DFT results

When Mn3B4 (Immm) is measured, the band gap is 0 eV (metallic, no gap). Calculations on Mn3B4 (Immm) with DFT-HSE06 yield a calculated VBM–CBM gap of 0.00 eV.
With M06-2X, we obtain for AgScTe$_{2}$ (P-4m2) a calculated VBM–CBM gap of 4.30 eV.
Calculations on Ta$_{3}$Mo (Immm) (in the Zr$_{3}$Mo lattice) with DFT-r2SCAN yield a calculated VBM–CBM gap of 0.00 eV.
Calculations on ZnCrP2O7 (P1) with HISS yield a calculated VBM–CBM gap of 5.35 eV.
Calculations on Ti3SnO8 (C222) with DFT-HSE06 yield a calculated VBM–CBM gap of 4.05 eV.
In the lab, unstrained Cu2O (cuprite, Pn-3m) shows a band gap of 2.2 eV. Calculations on cuprite (Cu$_{2}$O) (uniaxial strain ∥ [110]: -3%) with DFT-HSE06 yield a calculated VBM–CBM gap of 2.01 eV.
With SOGGA, we obtain for Hf$_{2}$InN (R-3m) a calculated VBM–CBM gap of 0.00 eV.
With HISS, we obtain for ordered PtSe$_{0.5}$S$_{0.5}$ (Fmmm) a calculated VBM–CBM gap of 2.00 eV.
Calculations on Ti$_{2}$VMoC$_{4}$ (R3m) with DFT-r2SCAN yield a calculated VBM–CBM gap of 0.00 eV.
With DFT-PBEsol, we obtain for InTaO4 (C2/m) a calculated VBM–CBM gap of 3.45 eV.
With BLYP+U, we obtain for Ca$_{4}$SnN$_{4}$ (P-1) (in the Ca$_{4}$TiN$_{4}$ lattice) a calculated VBM–CBM gap of 1.39 eV.
Calculations on Mg3Ca (I4/mmm) (on the lattice of Mg3Y) with DFT-HSE06 yield a calculated VBM–CBM gap of 0.00 eV.
With HISS, we obtain for Zr$_{5}$Zn (P-62m) (+0.75% shear deformation between [1-100] and [11-20]) a calculated VBM–CBM gap of 0.00 eV.
With HSEsol+SOC, we obtain for Cr$_{2}$MoVN$_{4}$ (P3m1) ((0001)-plane biaxial strain: +2.4%) a calculated VBM–CBM gap of 0.00 eV.
With HISS, we obtain for Nb$_{5}$Cr (Cmmm) (at 20 GPa) a calculated VBM–CBM gap of 0.00 eV.
Calculations on CsLiPdH$_{2}$ (I4mm) with mBJ yield a calculated VBM–CBM gap of 0.76 eV.
Calculations on Hf$_{3}$Si$_{4}$C$_{7}$ (R3m) with DFT-HSE06 yield a calculated VBM–CBM gap of 1.61 eV.
Calculations on GaAl5As5Sb (P3m1) with HISS yield a calculated VBM–CBM gap of 1.28 eV.
With mTASK, we obtain for MnSbO$_{2}$I (P2$_{1}$/m) (in the CdSbO$_{2}$I lattice) a calculated VBM–CBM gap of 3.19 eV.
With HISS, we obtain for CoMo3 (Immm) a calculated VBM–CBM gap of 0.00 eV.
Calculations on ordered Sn$_{0.2}$Si$_{0.8}$ (Imm2) with HLE16 yield a calculated VBM–CBM gap of 1.07 eV.
Calculations on YAuOSe (Cmme) with DFT-PBEsol yield a calculated VBM–CBM gap of 0.42 eV.
Calculations on ZrScV$_{10}$ (C2/m) with DFT-HSE06 yield a calculated VBM–CBM gap of 0.00 eV.
With DFT-r2SCAN, we obtain for Ta$_{4}$Au (I4/m) ((110)-plane biaxial strain: +2%) a calculated VBM–CBM gap of 0.00 eV.
With DFT-HSE06, we obtain for BeCd3S4 (I-42m) (on the lattice of BeCd3Se4) a calculated VBM–CBM gap of 2.28 eV.
Calculations on ordered Sc$_{0.25}$Ga$_{0.5}$Al$_{0.25}$N (I-4) with TASK yield a calculated VBM–CBM gap of 4.19 eV.
Calculations on Sc2InAlN4 (R3m) (+2.25% biaxial strain in the (0001) plane, other dimensions held) with DFT-r2SCAN yield a calculated VBM–CBM gap of 1.38 eV.
With TASK, we obtain for Cs3AsS3 (R3m) a calculated VBM–CBM gap of 3.28 eV.
Calculations on BaAgBSe3 (C2/m) (at 6 GPa) with DFT-r2SCAN yield a calculated VBM–CBM gap of 1.05 eV.
Calculations on Sc$_{8}$Li$_{3}$Mg (Cm) with DFT-PBEsol yield a calculated VBM–CBM gap of 0.00 eV.
Measurements on unstrained HfO2 (phase not stated) find a band gap of 5.5 eV (bulk). Calculations on OII-HfO$_{2}$ ((001)-plane biaxial strain: -2.4%) with GW (G0W0 from r2SCAN) yield a calculated VBM–CBM gap of 4.83 eV.
With RS-DDH, we obtain for BaCdF$_{4}$ (Cmcm) (in the BaMgF$_{4}$ lattice) a calculated VBM–CBM gap of 7.86 eV.